hydroxylated α-cristobalite SiO2(101) (4.9 OH/nm², single silanols), etch step (*NH)SiF(CH3)2 + HF(g) + NH3(g) → *NH2 + NH3(g) + SiF2(CH3)2(g) (HF breaking the last Si-N back bond, with NH3 as the proton's relay), cell area 1.63 nm² / rev-vdW-DF2//r2SCAN+rVV10 (remark: r2SCAN+rVV10 missed its lab check on barriers; a higher saddle may lie on the way; a proton is already shared or passed in the adsorbed state) / intrinsic activation barrier (referenced to the adsorbed reactants): 0.73 eV / overall reaction barrier, taken as the greatest climb from any state to a later one on the energy profile including desorption: 1.07 eV